Computed values

Q: What does r2SCAN+D3(BJ) give for InAuF4 (Cmmm, #65)?
A: The density is 6.408 g/cm³, the mean distance to the nearest neighbour is 2.128 Å, the lattice constant a is 7.642 Å, the lattice constant c is 3.288 Å and the mean distance from the In site to its 6 nearest neighbours is 2.090 Å.

Task: estimate the rev-vdW-DF2 result for AlBNP (P3m1).
Answer: density 2.620 g/cm³, mean distance to the nearest neighbour 2.039 Å, lattice constant a 2.586 Å, lattice constant c 9.061 Å and mean distance from the P site to its 9 nearest neighbours 2.615 Å

Experimentally, GeO2 (rutile, P42/mnm) has a density of 6.26 g/cm³ (X-ray).
Q: What does PBE+D3(BJ) give for germanium dioxide (GeO2) (P-3m1, #164)?
A: The density is 5.139 g/cm³, the mean distance to the nearest neighbour is 1.935 Å, the lattice constant a is 2.894 Å, the lattice constant c is 4.662 Å and the shortest distance from Ge to another atom is 1.935 Å.

As measured, CoNb2O6 (Pbcn) has a density of 5.56 g/cm³.
Q: What does PBEsol give for cobalt niobate (CoNb2O6) (P4_2/mnm, #136)?
A: The density is 5.624 g/cm³, the mean distance to the nearest neighbour is 1.987 Å, the lattice constant a is 4.745 Å, the lattice constant c is 8.935 Å and the mean distance from the Nb site to its 6 nearest neighbours is 1.984 Å.

Q: What does PBE give for Re2MoTa (P2/m, #10)?
A: The density is 16.98 g/cm³, the mean distance to the nearest neighbour is 2.717 Å, the lattice constant a is 2.759 Å, the lattice constant b is 4.466 Å, the lattice constant c is 5.232 Å and the β of the conventional cell is 100.0 °.

Q: What does PBEsol give for Ni4PtCr5 (P4/mmm, #123)?
A: The density is 10.15 g/cm³, the mean distance to the nearest neighbour is 2.488 Å, the lattice constant a is 2.488 Å, the lattice constant c is 18.23 Å and the mean distance from the Cr site to its 12 nearest neighbours is 2.519 Å.

Task: estimate the PBEsol result for In2PdLi (Fm-3m, #225).
Answer: density 8.274 g/cm³, mean distance to the nearest neighbour 2.817 Å, lattice constant a 6.506 Å and mean distance from the In site to its 8 nearest neighbours 2.817 Å

As measured, unstrained Cs2PtCl6 (Fm-3m) has a density of 4.197 g/cm³.
Q: What does PBEsol give for vacancy-ordered double perovskite cesium hexachloroplatinate (Fm-3m, #225) (+0.75% biaxial strain parallel to (001))?
A: The density is 4.186 g/cm³, the mean distance to the nearest neighbour is 2.610 Å, the shortest distance from Cl to its first shell of neighbours is 2.323 Å, the longest distance from Cl to its first shell of neighbours is 2.323 Å and the strain normal to the (001) plane is -0.645 %.